Formula & Space group & Case & Theory & Remark & Overall reaction energy per removed atom [eV] \\
\hline
bulk Al2O3 & R-3c & etch reaction 1/2 Al2O3(s) + 3 HCl(g) + N2H4(g) → AlCl3(N2H4)(g) + 1.5 H2O(g) & rev-vdW-DF2//r2SCAN+rVV10 & only r2SCAN+rVV10 has a lab check's verdict & -0.29 \\
amorphous ZrF$_4$ & - & reaction Zr* + 4 F* + PMe3(g) → Zr vacancy + ZrF4(PMe3)(g) at a top Zr atom (originally bonded to 6 F), 1.39 nm² supercell & ωB97M-V//r2SCAN+rVV10 & not checked against measurements; one site of one small amorphous model & 2.11 \\
(111)-oriented CdF$_2$ surface & - & reaction Cd* + 2 F* + CH3OH(g) → Cd vacancy + CdF(OCH3)(g) + HF(g) at a top Cd atom (originally bonded to 7 F), 1.50 nm² supercell & r2SCAN+rVV10 & this method missed its lab check on which materials etch & 5.18 \\
(-111)-oriented HfF$_4$ surface & - & reaction Hf* + 4 F* + 4 Al(CH3)3(g) → Hf vacancy + Hf(CH3)4(g) + 4 AlF(CH3)2(g) at a top Hf atom (originally bonded to 6 F), 1.78 nm² supercell & r2SCAN+rVV10 & this method missed its lab check on which materials etch & 4.13 \\
fluorinated (-111) facet of m-ZrO$_2$ carrying 18.0 F per square nanometre & - & reaction Zr* + 4 F* + CO(g) → Zr vacancy + ZrF4(CO)(g) at a top Zr atom (originally bonded to 6 F; already out on the surface, 6.4 Å from its lattice site), rebuilt surface structure, A$_{cell}$ = 1.33 nm² & r2SCAN+rVV10 & not checked against measurements; the surface has many rebuilt forms, and lower ones may exist; the surface is metastable, as it has a lower form & 2.19 \\
bulk solid phase of ScF$_3$ & Pm-3m & etch reaction ScF3(s) + 2 iPrOH(g) → ScF(OiPr)2(g) + 2 HF(g) & HSE06-D3(BJ)//r2SCAN+rVV10 & only r2SCAN+rVV10 has a lab check's verdict & 4.61 \\
bulk solid phase of CuCl$_2$ & C2/m & etch reaction CuCl2(s) + 2 H(Me2amd)(g) → Cu(Me2amd)2(g) + 2 HCl(g) (Me2amd = N,N'-dimethylacetamidinate) & RPBE//r2SCAN+rVV10 & only r2SCAN+rVV10 has a lab check's verdict & 1.59 \\
α-AlF3(01-12) with one added AlF3 unit & - & reaction Al* + 3 F* + CF3COOH(g) → AlF2(CF3COO)(g) + HF(g) at the added Al atom (originally bonded to 5 F), 1.92 nm² cell & RPBE//r2SCAN+rVV10 & r2SCAN+rVV10 missed its lab check on which materials etch & 1.74 \\
(10-10)-oriented LaCl$_3$ surface & - & reaction La* + 3 Cl* + 3 CF3COOH(g) → La vacancy + La(CF3COO)3(g) + 3 HCl(g) at a top La atom (originally bonded to 8 Cl), 1.96 nm² supercell & r2SCAN+rVV10 & this method missed its lab check on which materials etch & 4.41 \\
bulk AgCl & Fm-3m & etch reaction AgCl(s) + PMe3(g) → AgCl(PMe3)(g) & r2SCAN+rVV10 & - & 0.38 \\
CoCl2(10-14) & - & reaction Co* + 2 Cl* + N2H4(g) → Co vacancy + CoCl2(N2H4)(g) at a top Co atom (originally bonded to 5 Cl), 1.49 nm² cell & ωB97M-V//r2SCAN+rVV10 & not checked against measurements & 1.86 \\
bulk solid phase of La$_2$O$_3$ & P-3m1 & etch reaction 1/2 La2O3(s) + 3 HCl(g) + 2 CO(g) → LaCl3(CO)2(g) + 1.5 H2O(g) & rev-vdW-DF2//r2SCAN+rVV10 & only r2SCAN+rVV10 has a lab check's verdict; the last uptake includes an O atom's return to its site & -0.37 \\
5-fold site on the GaF$_3$(01-12) surface & - & reaction Ga* + 3 F* + 2 Hacnac(g) → Ga vacancy + GaF(acnac)2(g) + 2 HF(g) (acnac = 4-iminopent-2-en-2-olate) at a top Ga atom (originally bonded to 5 F), 2.01 nm² supercell & HSE06-D3(BJ)//r2SCAN+rVV10 & r2SCAN+rVV10 missed its lab check on which materials etch & 3.05 \\
fluorinated rutile SnO$_2$(110) slab with 9.3 surface F per nm² & - & reaction Sn* + 4 F* + Htfac(g) → Sn vacancy + SnF3(tfac)(g) + HF(g) (tfac = trifluoroacetylacetonate) at a top Sn atom (originally bonded to 5 O and 1 F), 1.29 nm² supercell & r2SCAN+rVV10 & this method missed its lab check on which materials etch; sensitive to the slab's thickness & 5.62 \\
bulk solid phase of CuCl & F-43m & etch reaction CuCl(s) + Htfac(g) → Cu(tfac)(g) + HCl(g) (tfac = trifluoroacetylacetonate) & RPBE//r2SCAN+rVV10 & only r2SCAN+rVV10 has a lab check's verdict & 1.63 \\
5-fold site on the FeF$_3$(01-12) surface & - & reaction Fe* + 3 F* + 3 HCl(g) → Fe vacancy + FeCl3(g) + 3 HF(g) at a top Fe atom (originally bonded to 5 F), 1.33 nm² supercell & RPBE//r2SCAN+rVV10 & r2SCAN+rVV10 missed its lab check on which materials etch & 1.55 \\
(10-14)-oriented MnCl$_2$ surface & - & reaction Mn* + 2 Cl* + 2 C2H6(g) → Mn vacancy + Mn(C2H5)2(g) + 2 HCl(g) at a top Mn atom (originally bonded to 5 Cl), 1.58 nm² supercell & RPBE//r2SCAN+rVV10 & r2SCAN+rVV10 missed its lab check on which materials etch & 5.59 \\
(001)-oriented SnF$_4$ surface & - & reaction Sn* + 4 F* + 2 Hacnac(g) → Sn vacancy + SnF2(acnac)2(g) + 2 HF(g) (acnac = 4-iminopent-2-en-2-olate) at a top Sn atom (originally bonded to 6 F), 1.65 nm² supercell & r2SCAN+rVV10 & this method missed its lab check on which materials etch & 3.46 \\
bulk solid phase of ZnCl$_2$ & Pna21 & etch reaction ZnCl2(s) + 2 SMe2(g) → ZnCl2(SMe2)2(g) & rev-vdW-DF2//r2SCAN+rVV10 & only r2SCAN+rVV10 has a lab check's verdict & -0.19 \\
bulk solid phase of CoO & Fm-3m & etch reaction CoO(s) + 2 H(Me2amd)(g) → Co(Me2amd)2(g) + H2O(g) (Me2amd = N,N'-dimethylacetamidinate) & HSE06-D3(BJ)//r2SCAN+rVV10 & only r2SCAN+rVV10 has a lab check's verdict; another spin state is close in energy & 1.53 \\
amorphous SiO$_2$ with a free OH coverage of 1.4 per nm² & - & reaction Si* + 4 CF3COOH(g) → Si vacancy holding 4 H + Si(CF3COO)4(g) at a top Si atom (originally bonded to 4 O), 1.45 nm² supercell & RPBE//r2SCAN+rVV10 & r2SCAN+rVV10 missed its lab check on which materials etch; a state may be metastable; another Si also takes a fifth neighbour, which the equation doesn't show; one patch of a glass that a learned potential made; the site is in a strained three-membered ring; the surface is metastable, as it has a lower form & -0.09 \\
bulk CaF2 & Fm-3m & etch reaction CaF2(s) + C2H6(g) → CaF(C2H5)(g) + HF(g) & rev-vdW-DF2//r2SCAN+rVV10 & only r2SCAN+rVV10 has a lab check's verdict & 7.00 \\
bulk LaF3 & P-3c1 & etch reaction LaF3(s) + 2 CH3CN(g) → LaF3(CH3CN)2(g) & r2SCAN+rVV10 & - & 2.95 \\
(110)-oriented NiF$_2$ surface & - & reaction Ni* + 2 F* + 2 Hhfac(g) → Ni vacancy + Ni(hfac)2(g) + 2 HF(g) at a top Ni atom (originally bonded to 5 F), 1.20 nm² supercell & rev-vdW-DF2//r2SCAN+rVV10 & r2SCAN+rVV10 missed its lab check on which materials etch; a structure isn't fully relaxed; another spin state is close in energy & 1.88 \\